Crystal	Space group	System	Functional	VBM depth below vacuum [eV]
(11-20) trigonal ordered Cd0.5Zn0.5Se surface	P3m1	film thickness 4.1 Å	DFT (LDA)	6.05
(010) monoclinic In3Ga2P3As2 surface	Cm	film thickness 6.2 Å	DFT-PBE	5.11
(001) CaC2-type barium peroxide surface	-	film thickness 6.9 Å	DFT-r2SCAN	4.57
(11-20) trigonal MgZnSSe surface	P3m1	film thickness 10.1 Å	DFT (LDA)	6.12
(11-20) alpha-germanium telluride surface	R3m	film thickness 12.7 Å	HSE06@PBE	4.99
(100) orthorhombic ordered Ge0.5Si0.5O2 surface	Pmn21	film thickness 8.3 Å	DFT-PBEsol	6.88
(100) tetragonal Tl2FeGeTe4 surface	I-42m	film thickness 8.2 Å	DFT-PBEsol	4.84
TiGaCl6	-	2D slab	DFT-PBEsol	5.45